According to DFT-PBEsol, the (010) surface of PdNiGe2 [Pmc21] (6.0-Å-thick slab) has a surface energy of 1.67 J/m².
In experiments on Cu (Fm-3m), the mean surface energy is 1.75 J/m² (in ultra high vacuum or helium). According to DFT-PBEsol, the (0001) surface of hcp Cu (8.2-Å-thick slab) has a surface energy of 1.60 J/m².
At the PW91 level, the (11-20) surface of CdZnS2 [R3m] (3.9 Å film) shows a surface energy of 0.36 J/m².
At the MEAM (force field) level, the (110) surface of Fe5Co2 [C2/m] (7.7-Å-thick slab) shows a surface energy of 2.42 J/m².
At the PET-OMAD-S (machine-learned potential) level, the (110) surface of TiSnTe4 [Imma] (11.4 Å film) shows a surface energy of 0.22 J/m².
According to PET-OMat-S (machine-learned potential), the (110) surface of IrRhAl2 [P4/mmm] (6.3 Å film) has a surface energy of 1.83 J/m².
According to DFT (LDA), the (001) surface of AgCuF4 [P21/c] (5.3-Å-thick slab) has a surface energy of 0.30 J/m².
According to DFT-PBEsol, the (001) surface of CrB-type CaSi [Cmcm] (3.9-Å-thick slab) has a surface energy of 0.96 J/m².
According to WC, the (11-20) surface of Mg3STe2 [P-3m1] (4.0-Å-thick slab) (remark: doubtful: it includes the strain energy of another functional's geometry) has a surface energy of 0.51 J/m².
According to DFT (r2SCAN), the (010) surface of Ta2NbCN2 [Amm2] (9.2 Å film) (remark: doubtful: it includes the strain energy of another functional's geometry) has a surface energy of 3.33 J/m².
According to DFT-PBEsol, the (11-20) surface of AuInTe2 [P3m1] (9.1-Å-thick slab) has a surface energy of 0.15 J/m².
At the optB88-vdW level, the (11-20) surface of BaHfN2 [R3m] (7.3-Å-thick slab) shows a surface energy of 1.01 J/m².
At the DFT-PBEsol level, the (010) surface of Ni2GeSi [P21/m] (6.8-Å-thick slab) (remark: doubtful: it includes the strain energy of another functional's geometry) shows a surface energy of 1.84 J/m².
According to DFT-PBE, the (11-20) surface of Si2CGe [R3m] (3.5-Å-thick slab) has a surface energy of 0.42 J/m².
At the PET-MAD-S 1.6 (machine-learned potential) level, the (11-20) surface of O3-LiMoO2 (4.1-Å-thick slab) shows a surface energy of 1.85 J/m².
At the DFT-PBEsol level, the (001) surface of rutile GeO2 [P42/mnm] (8.7-Å-thick slab) shows a surface energy of 2.13 J/m².
According to DFT-PBE, the (111) surface of CaF2-type NiSi2 (12.4-Å-thick slab) (remark: doubtful: it includes the strain energy of another functional's geometry) has a surface energy of 0.97 J/m².
According to DFT-PBEsol, the (001) surface of Al4GeO8 [C2/m] (7.6-Å-thick slab) has a surface energy of 1.49 J/m².
At the PET-OMat-S (machine-learned potential) level, the (001) surface of Ti3O5 [Cmcm] (14.9-Å-thick slab) shows a surface energy of 0.97 J/m².
At the DFT-PBE level, the (11-20) surface of AgIn [P-6m2] (9.7 Å film) shows a surface energy of 0.39 J/m².
At the MACE-MPA-0 (machine-learned potential) level, the (001) surface of Co2Ni2Cu [Immm] (18.6-Å-thick slab) shows a surface energy of 2.75 J/m².
According to MACE-MPA-0 (machine-learned potential), the (100) surface of LaIrNiAs2 [P4/nmm] (4.4 Å film) has a surface energy of 0.84 J/m².
According to DFT-PBE, the (11-20) surface of In2AlAsSb2 [P3m1] (4.5-Å-thick slab) has a surface energy of 0.28 J/m².
At the DFT-PBE level, the (010) surface of Sn2Ge3SeTe4 [Cm] (6.3 Å film) (remark: doubtful: it includes the strain energy of another functional's geometry) shows a surface energy of 0.28 J/m².
According to DFT-PBE, the (110) surface of CoNiGeSi [Pmm2] (6.8-Å-thick slab) has a surface energy of 0.99 J/m².
At the DFT-PBEsol level, the (010) surface of CrNiTe2 [Imm2] (5.7-Å-thick slab) (remark: doubtful: it includes the strain energy of another functional's geometry) shows a surface energy of 1.10 J/m².
At the PET-OMat-S (machine-learned potential) level, the (11-20) surface of delafossite AgInO2 [R-3m] (4.9 Å film) shows a surface energy of 0.84 J/m².
At the DFT-PBE level, the (11-20) surface of ZrSiC2 [R3m] (8.2 Å film) (remark: doubtful: it includes the strain energy of another functional's geometry) shows a surface energy of 1.36 J/m².
According to DFT-PBEsol, the (010) surface of orthorhombic PtSi [Pnma] (3.6 Å film) has a surface energy of 1.39 J/m².
According to DFT-PBEsol, the (110) surface of tetragonal AgGaS2 (6.0-Å-thick slab) has a surface energy of 0.45 J/m².
At the DFT-PBE level, the (11-20) surface of TiTaC [P3m1] (10.7-Å-thick slab) (remark: doubtful: it includes the strain energy of another functional's geometry) shows a surface energy of 2.98 J/m².
At the MACE-MPA-0 (machine-learned potential) level, the (100) surface of MnFe5 [P2/m] (7.2-Å-thick slab) shows a surface energy of 2.92 J/m².